{"compound": "Hf4Lu2BaS12", "space_group": "P-1", "method": "r²SCAN+rVV10", "magnetic moment [μB/atom]": 0.0}
{"compound": "Co14Mn4V", "space_group": "P-1", "method": "r2SCAN", "magnetic moment [μB/atom]": 2.0}
{"compound": "Pb2TlCs4SbF12", "space_group": "R-3", "method": "HSE06", "magnetic moment [μB/atom]": 0.0}
{"compound": "Ir3CoLu4", "space_group": "Im-3m", "method": "r2SCAN", "magnetic moment [μB/atom]": 0.0}
{"compound": "Bi2TiO5", "space_group": "P21", "method": "r2SCAN", "magnetic moment [μB/atom]": 0.0}
{"compound": "tetragonal TlS", "space_group": "I4/mcm", "method": "r²SCAN+rVV10", "magnetic moment [μB/atom]": 0.0}
{"compound": "Ti3Os2C2", "space_group": "R-3m", "method": "r2SCAN", "magnetic moment [μB/atom]": 0.0}
{"compound": "InCdSbTe", "space_group": "Pmn2_1", "method": "r²SCAN+rVV10", "magnetic moment [μB/atom]": 0.0}